Computed values

* interstitial chlorine in amorphous indium gallium zinc oxide (In:Ga:Zn = 2:2:1), Fermi level at the conduction band minimum, against ½Cl2: DD-PBE0 (remark: a learned potential made the glass; not checked against measurements) standard deviation of the defect formation energy across sites (q = -1) 0.55 eV
* single W_Al defect 5.8 Å beneath the Al-terminated RuAl(100) surface: r²SCAN+rVV10 on rescaled rev-vdW-DF2 geometries (remark: the same calculation in rev-vdW-DF2 missed its lab check on pure metals) W_Al defect formation energy with chemical potentials from solid W and solid Al 0.26 eV
* gas-phase reaction ZnMe2 + H2S → ZnMe(SH) + CH4: transition-state theory on ωB97M(2)//PBE0-D3(BJ) (remark: not checked against measurements; the barrier from the reactants' complex may be much higher) lg(k′/s⁻¹) at 200 °C and 100 Pa coreactant partial pressure, pseudo-first-order -6.2, lg(k′/s⁻¹) at 300 °C and 100 Pa coreactant partial pressure, pseudo-first-order -4.5, lg(k′/s⁻¹) at 400 °C and 100 Pa coreactant partial pressure, pseudo-first-order -3.3
* rs-AlN with 12.5 cation% Zn and 12.5 cation% Zr, stress-free, one quasi-random Al36Zn6Zr6N48 cell: PBEsol (remark: not checked against measurements) lattice parameter a 4.174 angstrom
* non-crystalline Al2O3 with 7.2 surface OH groups per square nanometer, reaction C10H23OSi* + H* → C10H24OSi at a full inhibitor layer of (dimethylamino)dimethyl(octyl)silane (bound by SiMe2(nOct)(NMe2) + H* → SiC10H23* + C2H7N; 2.7 per nm²), 1.11 nm² cell: transition-state theory on r²SCAN+rVV10 (remark: this method missed its lab check on layers' densities and losses; crowded by its periodic images; one patch of a glass that a learned potential made; the slab has a lower form) Arrhenius activation energy in the forward direction at 250 °C 0.29 eV, log10 of the forward pre-exponential factor (in s⁻¹) at 250 °C 13.0, log10 of the forward rate coefficient in s⁻¹ at 250 °C 10.2, log10(k_rev/s⁻¹) at 250 °C 12.3
* 0°-aligned InSe bilayer with one layer shifting laterally from AbbA BccB to AbbA CaaC registry, at +1% biaxial strain, sites lettered from the bottom, anions in capitals: rev-vdW-DF2 (remark: the same calculation in r2SCAN+rVV10 missed its lab check; sensitive to the choice of valence shells) domain wall (DW) width (shear type, Frenkel-Kontorova estimate) 3.28 nm
* cleavage of the Si–O bond by aqueous HF2⁻ in the Si(OSiH3)(OH)F-OSiH3 cluster model of SiO2, 3 further explicit waters, etchant at 1 mol/L, associative path: LC-ωPBE-D3(BJ)/SMD//B3LYP-D4 (remark: this method missed its lab check; the change with temperature is unreliable) log10(k_Eyring/s⁻¹) per bond at 80 °C with 1 mol/L etchant 3.5
* amorphous indium gallium zinc oxide with an atomic ratio of In:Ga:Zn = 5:1:6, O atom (bonded to 2 In and 2 Zn; 3.17 Å from the defect) at interstitial H (charge -1; as H on metal; nearest metals Zn at 1.7 Å, Zn at 1.7 Å, Ga at 2.8 Å, Zn at 3.0 Å and In at 3.1 Å): LAK on r²SCAN geometries (remark: such values missed their lab check; a learned potential made the glass; usually not the lowest form at this charge; the sign means little, as η is near 1) ¹⁷O quadrupolar coupling constant C_Q 2.29 MHz
* the reaction Ru(acac)* → Ru(CH3C(O)CHC(CH2)O)* + H* on Ru(10-11), acac: acetylacetonate: r²SCAN+rVV10//rev-vdW-DF2 (remark: the same calculation in rev-vdW-DF2 missed its lab check; close to its periodic image, so may depend on the cell's size; the barrier may be too low, as DFT didn't follow the whole path) activation barrier relative to the adsorbed reactant 0.31 eV
* gas-phase reaction TiCp2Me2 + H2O → TiCpMe2(OH) + CpH: CCSD(T)//PBE0-D3(BJ) (remark: not checked against measurements) molar enthalpy of reaction, Δ_rH_m, at 298 K 21.6 kJ mol⁻¹
* α-cristobalite SiO2(101) with 4.9 F per nm², ligand transfer F* + BBr3 → Br* + BFBr2, which hands Br to a top Si atom (originally bonded to 3 O and 1 F), 1.63 nm² cell: rev-vdW-DF2//r²SCAN+rVV10 (remark: not checked against measurements) E_ads before reaction (negative = bound) -0.29 eV, reaction energy from the separated reactants to the separated products -0.09 eV, reaction energy with products still adsorbed, relative to the separated reactants -0.38 eV, desorption energy of the product molecule 0.28 eV
* CH3CH2CH adsorbed on Si-terminated IrSi(011) (axes b < a < c): optB88-vdW//rev-vdW-DF2 (remark: the same calculation in rev-vdW-DF2 missed its lab check) formation energy relative to CH4(g) and H2(g) 1.84 eV